1. Pd-Ni-Cu compound PdNiCu in I4mm: GGA-PBEsol computed band-gap energy 0.00 eV
2. InV<sub>4</sub>C<sub>2</sub>Sb(11-20) slab in P-6m2, 6.1 Å film: HISS computed band-gap energy 0.00 eV
3. MoNbSe<sub>3</sub>Te in Pmn2<sub>1</sub>, 2D sheet, 3 layers: HISS computed band-gap energy 0.00 eV
4. VLiSi<sub>2</sub>O<sub>6</sub> clinopyroxene(001) slab in C2/c, 4.9 Å film: HSE computed band-gap energy 3.09 eV
5. Ta-Nb-Cr-Fe compound TaNbCrFe in P4mm: HISS computed band-gap energy 0.00 eV
6. niobium cobalt silicide NbCoSi in P4/nmm, (001) surface plane, 18.5 Å film: r²SCAN computed band-gap energy 0.00 eV
7. CoCu3Al4 in P4/mmm, (110) surface, 4.1 Å film: r2SCAN+rVV10 computed band-gap energy 0.00 eV
8. Rh-Pt-Pd compound RhPt<sub>5</sub>Pd<sub>4</sub> in P4/mmm, (110) surface plane, 7.8 Å film: HSE computed band-gap energy 0.00 eV
9. Y-Au-In compound YAu<sub>2</sub>In, thin film exposing the (110) face, about 7 Å thick: HSE computed band-gap energy 0.00 eV
10. Mg<sub>2</sub>Fr<sub>4</sub>Se<sub>3</sub>S in Cm: MS-PBEl computed band-gap energy 2.48 eV
11. CoPt5Cu4 in P4/mmm: r²SCAN computed band-gap energy 0.00 eV
12. orthorhombic lanthanum orthotantalate(110) slab, 3.8 Å film: r²SCAN computed band-gap energy 4.79 eV
13. titanium nitride Ti<sub>6</sub>N<sub>5</sub> in C2/m, (110) surface plane, 4.3 Å film: HISS computed band-gap energy 0.00 eV
14. Ti2PdN in P63/mmc, (11-20) surface, 4.4 Å film: HSE computed band-gap energy 0.00 eV
15. Al<sub>3</sub>GaInY<sub>2</sub>N<sub>7</sub> in Cm: GGA-PBEsol computed band-gap energy 1.68 eV
16. HgCu<sub>2</sub>SiS<sub>4</sub>(100) slab in I-42m, 5.4 Å film: HSEsol+SOC computed band-gap energy 1.77 eV